{"formula": "sphalerite-type CdTe", "xc": "r²SCAN+rVV10", "density [g/cm³]": 5.72, "energy above competing phases [meV/atom]": -292, "cohesive energy [eV/atom]": 2.42, "measured": "density = 5.85 g/cm³ (cubic), cohesive energy = 2.2 eV per atom"}